Simulation summary

r2SCAN run on ThOs2O6 [P21/m] finished: calculated density = 10.63 g/cc, energy relative to competing phases = 113 meV per atom, crystal binding energy relative to isolated atoms = 6.34 eV per atom
r2SCAN run on Ce3Si2 [P4/mbm] finished: calculated density = 6.13 g/cc, energy relative to competing phases = 12 meV per atom, crystal binding energy relative to isolated atoms = 4.89 eV per atom, density of states at the Fermi energy = 0.92 per eV per atom; vs observed: density = 5.979 g/cm³ (X-ray)
r²SCAN+U run on Mn2FeSbO6 [P21/c] finished: calculated density = 5.88 g/cc, energy relative to competing phases = 40 meV per atom; vs observed: Mn2FeSbO6 (ilmenite type, R-3): density = 5.63 g/cm³
PBE0 run on Sr6Lu17AgO32 [Pm] finished: calculated density = 8.86 g/cc
PBE run on Li8Al [R-3] finished: calculated density = 0.83 g/cc, energy relative to competing phases = 10 meV per atom, crystal binding energy relative to isolated atoms = 1.86 eV per atom, density of states at the Fermi energy = 0.43 per eV per atom
PBE run on RbMnF4 [P4/mbm] finished: calculated density = 3.52 g/cc, crystal binding energy relative to isolated atoms = 4.18 eV per atom
PBE run on ErCuSi [P63/mmc] finished: calculated density = 7.87 g/cc, density of states at the Fermi energy = 0.38 per eV per atom
r²SCAN+rVV10 run on ScF3 [Cmmm] finished: calculated density = 2.26 g/cc, crystal binding energy relative to isolated atoms = 5.94 eV per atom; vs observed: ScF3 (Pm-3m): density = 2.5 g/cm³, cohesive energy = 5.86 eV per atom (heats of formation)
r2SCAN run on Cs2MgBr4 [P21/m] finished: calculated density = 3.55 g/cc, energy relative to competing phases = 11 meV per atom, crystal binding energy relative to isolated atoms = 3.13 eV per atom
r2SCAN run on NaBeSiF7 [R3] finished: calculated density = 1.65 g/cc, crystal binding energy relative to isolated atoms = 4.81 eV per atom
r2SCAN run on YFe4Si2 [Pnnm] finished: calculated density = 6.14 g/cc, energy relative to competing phases = 22 meV per atom, crystal binding energy relative to isolated atoms = 4.98 eV per atom, density of states at the Fermi energy = 0.42 per eV per atom
r²SCAN+rVV10 run on LiAgCu2I4 [P-42m] finished: calculated density = 5.53 g/cc, energy relative to competing phases = 41 meV per atom, crystal binding energy relative to isolated atoms = 2.82 eV per atom
r2SCAN run on HgAl2(PO4)2 [I-42m] finished: calculated density = 2.97 g/cc, energy relative to competing phases = 44 meV per atom, crystal binding energy relative to isolated atoms = 5.45 eV per atom
PBE run on Ni3Be4B3 [P63mc] finished: calculated density = 4.94 g/cc, energy relative to competing phases = 94 meV per atom, crystal binding energy relative to isolated atoms = 4.99 eV per atom, density of states at the Fermi energy = 0.24 per eV per atom
r²SCAN+U+rVV10 run on WRe3N4Cl8 [C2] finished: calculated density = 5.76 g/cc, energy relative to competing phases = 167 meV per atom
r2SCAN run on Li2GeO3 [C2/m] finished: calculated density = 4.45 g/cc, energy relative to competing phases = -42 meV per atom, crystal binding energy relative to isolated atoms = 4.73 eV per atom; vs observed: Li2GeO3 (Cmc21): density = 3.5 g/cm³ (single crystal, 293 K, ultrasonic velocity)